Calculated properties

r2SCAN and r2SCAN+rVV10 gives MgGa2TeSe3 (P1) (remark: signs depend on the cell's orientation) an ions' part of the Pockels coefficient (r41) of -0.41 pm/V, an ions' part of the Pockels coefficient (r52) of -0.33 pm/V, an ions' part of the Pockels coefficient (r63) of 0.08 pm/V, an ions' part of the Pockels coefficient (r23) of -0.23 pm/V, an ions' part of the Pockels coefficient (r11) of -0.40 pm/V and an ions' part of the Pockels coefficient (r53) of -0.34 pm/V.
r2SCAN predicts that Dy4Na5Si4O16F (I-4) (remark: signs depend on the cell's orientation) has an ions' part of the Pockels coefficient (r63) of 0.23 pm/V, an ions' part of the Pockels coefficient (r41) of 0.21 pm/V, an ions' part of the Pockels coefficient (r13) of -0.26 pm/V and an ions' part of the Pockels coefficient (r51) of -0.03 pm/V.
r2SCAN gives calcium magnesium aluminum nitride (CaMg2Al2N4) (Cm) (remark: signs depend on the cell's orientation) an ions' part of the Pockels coefficient (r33) of -1.94 pm/V, an ions' part of the Pockels coefficient (r51) of -1.15 pm/V, an ions' part of the Pockels coefficient (r42) of 0.87 pm/V, an ions' part of the Pockels coefficient (r13) of -0.56 pm/V, an ions' part of the Pockels coefficient (r23) of 0.00 pm/V and an ions' part of the Pockels coefficient (r11) of 0.61 pm/V.
r2SCAN gives SrAl2SiO3N2 (P212121) (remark: signs depend on the cell's orientation) an ions' part of the Pockels coefficient (r52) of 0.30 pm/V, an ions' part of the Pockels coefficient (r41) of -0.04 pm/V and an ions' part of the Pockels coefficient (r63) of -0.11 pm/V.
r2SCAN predicts that Ca2Si5N8 (Cc) (remark: signs depend on the cell's orientation) has an ions' part of the Pockels coefficient (r13) of -0.60 pm/V, an ions' part of the Pockels coefficient (r23) of -0.21 pm/V, an ions' part of the Pockels coefficient (r33) of -0.56 pm/V, an ions' part of the Pockels coefficient (r42) of 0.02 pm/V, an ions' part of the Pockels coefficient (r62) of 0.06 pm/V and an ions' part of the Pockels coefficient (r11) of -0.08 pm/V.